DFT results

aqueous half-reaction [Cu(C2O4)2(H2O)]²⁻ + e⁻ ⇌ [Cu(C2O4)2]³⁻ + H2O, ligand, in any protonation state: oxalate | ωB97M-V/SMD//B3LYP-D4 with 12 explicit outer waters (remark: the method's mean absolute error on like measurements is 0.19 V) | standard reduction potential vs. SHE: -0.43 V
2H⁺/2e⁻ reduction of [Sb(OH)₆]⁻ to [Sb(OH)₄]⁻ and 2 H₂O in water | DLPNO-CCSD(T)/CBS//B3LYP-D4 plus ωB97M-V/SMD solvation with no outer waters (remark: the same calculation in ωB97M-V/SMD missed its lab check; the method's mean absolute error on like measurements is 0.29 V) | standard reduction potential vs. SHE: 0.32 V
aqueous half-reaction [SeO4]²⁻ + 2 H⁺ + 2 e⁻ ⇌ [SeO3]²⁻ + H2O | ωB97M-V/SMD//B3LYP-D4 with no outer waters (remark: this method missed its lab check; the method's mean absolute error on like measurements is 0.49 V) | standard reduction potential vs. SHE: 0.61 V
aqueous half-reaction [Sn(C2O4)(OH)2(H2O)2] + 2 H⁺ + 2 e⁻ ⇌ [Sn(C2O4)(H2O)2] + 2 H2O, ligand, in any protonation state: oxalate | r2SCAN-D4/SMD//B3LYP-D4 with no outer waters (remark: the same calculation in ωB97M-V/SMD missed its lab check; the method's mean absolute error on like measurements is 0.26 V) | standard reduction potential vs. SHE: 0.30 V
aqueous half-reaction [Ni(OH)3(H2O)3] + e⁻ ⇌ [Ni(OH)3(H2O)3]⁻ | ωB97M-V/SMD//B3LYP-D4 with no outer waters and a literature proton hydration energy (remark: this method missed its lab check; the method's mean absolute error on like measurements is 0.49 V) | standard reduction potential vs. SHE: 0.93 V
aqueous half-reaction [MoCl2(OH)3(H2O)]⁻ + H⁺ + e⁻ ⇌ [MoCl2(OH)2(H2O)2]⁻ | PBE0-D3(BJ)/SMD//B3LYP-D4 with 12 explicit outer waters (remark: the method's mean absolute error on like measurements is 0.19 V) | standard reduction potential vs. SHE: 0.02 V
aqueous half-reaction [MoO2(OH)2(H2O)] + e⁻ ⇌ [MoO(OH)4]⁻ | LC-ωPBE-D3(BJ)/SMD//B3LYP-D4 with no outer waters and a literature proton hydration energy (remark: the same calculation in ωB97M-V/SMD missed its lab check; the method's mean absolute error on like measurements is 0.44 V) | standard reduction potential vs. SHE: 0.03 V
aqueous half-reaction [VOCl(H2O)4]⁺ + e⁻ ⇌ [VCl(OH)2(H2O)3] | PBE0-D3(BJ)/SMD//B3LYP-D4 with 12 explicit outer waters (remark: the method's mean absolute error on like measurements is 0.19 V) | standard reduction potential vs. SHE: 0.36 V